DFT results

crystal & symmetry & system & theory & remark & change in the rigid work of separation per C atom (from the pure crystal's) [eV] & peak traction (in rigid separation, estimated at r2SCAN's peak opening) [GPa] & relative change in the peak traction (from the pure crystal's, estimated at r2SCAN's peak opening) [%] \\
\hline
TiN & Fm-3m & cleavage through a sheet of C on N sites in the (100) plane, 2.79 C per nm² or 1 per 4 primitive cells of the plane, neutral cell, cut between atomic planes 2.12 Å apart, with Ti and N outermost on both sides & RPBE on rescaled r²SCAN geometries & not checked against measurements & 0.31 & 27.6 & 2.6 \\